Calculations on ordered Mg0.5Zn0.5Se (Pna21, No. 33) with r²SCAN+rVV10 yield a hole mass (harmonic mean over directions) of 0.456 m_e.

Calculations on ordered ZnSiP0.5Sb1.5 (C2, No. 5) with hybrid DFT (HSE06) yield a hole mass (harmonic mean over directions) of 0.172 m_e.

With DFT (r2SCAN), we obtain for Cu2ZrS3 (C2/m, No. 12) (remark: doubtful) a hole mass (harmonic mean over directions) of 1.075 m_e.

Calculations on a 2D slab of LaH2Cl (R-3m, No. 166) (thickness 1 layer) with r²SCAN+D3(BJ) yield a hole mass (harmonic mean over directions) of 0.345 m_e.

Calculations on Ge2ZrF8 (C2/m, No. 12) with r²SCAN+rVV10 yield a hole mass (harmonic mean over directions) of 1.571 m_e.

With SCAN, we obtain for Ca3V2O8 (C2/m, No. 12) a hole mass (harmonic mean over directions) of 2.350 m_e.

Calculations on a 2D slab of TeS2 (C2, No. 5) (2L) with rev-vdW-DF2 yield a hole mass (harmonic mean over directions) of 0.543 m_e.

Calculations on a sheet of ScBiSb2Se6 (Cm) (2 layers) with r²SCAN+rVV10 yield a hole mass (harmonic mean over directions) of 1.010 m_e.